First-principles data

double perovskite Ca2CrTaO6, (100) surface plane
functional: r²SCAN
surface energy: 1.6 J m⁻²

Zr6Co2N (P21/c), (10-4) surface plane, without spin polarization
functional: r²SCAN
surface energy: 1.9 J m⁻²

TbPt2Cu3 (P6/mmm), (21-30) surface plane
functional: r²SCAN
surface energy: 1.7 J m⁻²

Sc6GeS3 (P21/m), (20-1) surface plane
functional: r²SCAN
surface energy: 1.0 J m⁻²

Sr2Au3Zn5 (Ibam), (101) surface
functional: r²SCAN
surface energy: 0.8 J m⁻²

Nd3BiO6 (R-3), (21-31) surface plane
functional: r²SCAN
surface energy: 0.9 J m⁻²

Li2Ag6Al (P42/mnm), (100) surface plane
functional: r²SCAN
surface energy: 0.9 J m⁻²

Fe2Co5Be (Pbam), (041) surface plane
functional: r²SCAN
surface energy: 2.3 J m⁻²

Mg3RhSn (Cmcm), (023) surface
functional: r²SCAN
surface energy: 1.0 J m⁻²

Ca3As4 (Fdd2), (100) surface plane
functional: r2SCAN+rVV10
remark: perhaps lowered by a distortion
surface energy: 0.7 J m⁻²

AgMg2AlS4 (Pmn21), (110) surface plane
functional: r²SCAN
surface energy: 0.5 J m⁻²

Nb3Cr3N (Fd-3m), (111) surface plane
functional: r²SCAN
surface energy: 2.4 J m⁻²

RaSr7Al12O24Se2 (R3m), (12-32) surface plane
functional: r²SCAN
surface energy: 1.3 J m⁻²

ZrCu2Cd (Fm-3m), (110) surface
functional: r²SCAN
surface energy: 1.7 J m⁻²

Nb5S4 (I4/m), (130) surface plane
functional: r²SCAN
surface energy: 1.1 J m⁻²

LaV47N24 (Cm), (110) surface
functional: r²SCAN
surface energy: 2.5 J m⁻²

ReGaGe (I4mm), (110) surface
functional: r²SCAN
surface energy: 2.0 J m⁻²

Sr3Mg16 (P63/mmc), (11-22) surface plane
functional: r²SCAN
surface energy: 0.8 J m⁻²

Y6MgFe2 (Immm), (011) surface plane
functional: r²SCAN
surface energy: 1.1 J m⁻²

C4S6 (P21/c), (011) surface plane
functional: r2SCAN+rVV10
surface energy: 0.2 J m⁻²

Sc2O2(SO3) (P21/c), (11-1) surface
functional: r²SCAN
surface energy: 0.8 J m⁻²

antiperovskite Sc3AlC (Pm-3m), (100) surface
functional: r2SCAN+rVV10
surface energy: 1.7 J m⁻²

MgZnSnO4 (P4122), (211) surface plane
functional: r²SCAN
remark: may be polar
surface energy: 1.7 J m⁻²

CuGa3As2Se2 (P-4m2), (001) surface plane
functional: r²SCAN
surface energy: 0.3 J m⁻²

Mg3Se2S (Cc), (13-3) surface
functional: r2SCAN+rVV10
surface energy: 0.7 J m⁻²

Y6C2N (C2/m), (20-1) surface plane
functional: r²SCAN
surface energy: 0.9 J m⁻²

Be8HgCd7Si16As32 (I-4), (102) surface plane
functional: r²SCAN
surface energy: 0.8 J m⁻²

Ni2FeSbO6 (R3), (0001) surface
functional: r2SCAN+U
surface energy: 1.3 J m⁻²

Mg4TeSe3 (Pmn21), (120) surface
functional: r2SCAN+rVV10
surface energy: 0.5 J m⁻²

Y2Ni4Ga3 (Cmce), (150) surface plane, without spin polarization
functional: r²SCAN
surface energy: 1.5 J m⁻²

Pd2AgGa (P4/mmm), (102) surface plane
functional: r²SCAN
surface energy: 1.2 J m⁻²

6H-silicon carbide (P63mc), (10-10) surface plane
functional: r²SCAN
surface energy: 3.6 J m⁻²
experiment: SiC (hexagonal, P63mc): mean surface energy = 3 J/m²